First-principles data

transition-state theory on r²SCAN+rVV10 predicts that the reaction [C4H9S]* + Zr(NMe2)4 → NMe2* + [C4H9S]Zr(NMe2)3 (Zr(NMe2)4 = tetrakis(dimethylamido)zirconium) at a full inhibitor layer of butanethiol (bound by BuSH → C4H9S* + ½ H2; 6.1 per nm²) on clean (110) surface of tungsten (supercell area 1.48 nm², p_gas = 10 Pa) (remark: not checked against measurements; an inhibitor lifts off the surface, over an unknown barrier; from a constrained structure, not a true saddle; the final products' energy is unknown; with estimated vibrations) has a log10 of the net turnover frequency in s⁻¹ at 150 °C, neglecting competing reactions of -95.1, a log10 of the net turnover frequency in s⁻¹ at 250 °C, neglecting competing reactions of -78.3 and a log10 of the net turnover frequency in s⁻¹ at 350 °C, neglecting competing reactions of -66.9.